CaAuF5 [P-1]
functional: HSE06
remark: doubtful
mh* (harmonic average over directions): 4.425 mₑ

delafossite CuGaO2 [R-3m], +3.38% shear strain between [1-100] and [0001]
functional: r2SCAN
remark: doubtful
mh* (harmonic average over directions): 2.055 mₑ

ordered In0.8Al0.2P0.6Sb0.2As0.2 [Cc], P1 chemical order, 100% hetero-pairs
functional: r2SCAN
mh* (harmonic average over directions): 0.153 mₑ
energy difference ΔE with respect to the Cm ordered configuration: 0.420 meV atom⁻¹

LiSrHfNbO6 [F-43m]
functional: SCAN
remark: doubtful
mh* (harmonic average over directions): 1.469 mₑ

Na2H2Te [C2/c]
functional: r2SCAN
remark: doubtful
mh* (harmonic average over directions): 1.395 mₑ

Lu2ScAlO6 [C2/m], ε = +3% along [010], all other strain components zero
functional: PBEsol
mh* (harmonic average over directions): 1.303 mₑ
energy relative to the unstrained structure: 9.217 meV atom⁻¹
longitudinal stress in uniaxial tension (+) or compression (−): 8.732 GPa

ordered Mg0.25Cd0.25Zn0.5Te [Amm2]
functional: PBEsol
mh* (harmonic average over directions): 0.216 mₑ

CdAl4SbAs3Se [Pm]
functional: PBEsol
mh* (harmonic average over directions): 0.267 mₑ

HfSn3O8 [C222]
functional: PBEsol
remark: doubtful
mh* (harmonic average over directions): 3.059 mₑ

WAlO4 [C2/m], +3% biaxial strain parallel to (100), zero out-of-plane strain
functional: r2SCAN
remark: doubtful
mh* (harmonic average over directions): 7.178 mₑ

C16H16N2S4 [P-1], at 4 GPa
functional: r2SCAN+D3(BJ)-ATM
remark: doubtful
mh* (harmonic average over directions): 4.813 mₑ

CdAl4P4Se [R3m]
functional: PBEsol
mh* (harmonic average over directions): 0.426 mₑ

C24H16N2 [P2_1/c]
functional: r2SCAN+D3(BJ)
mh* (harmonic average over directions): 3.304 mₑ

C2H3InClN [P2_1/m], at 0.5 GPa
functional: optB88-vdW
mh* (harmonic average over directions): 0.114 mₑ

CuPN2 [I-42d], -2.4% uniaxial strain along [001]
functional: WC
remark: doubtful
mh* (harmonic average over directions): 2.122 mₑ

NiIn2SnO6 [R3]
functional: HSE12
mh* (harmonic average over directions): 2.128 mₑ
largest atomic spin magnetic moment: 1.783 μB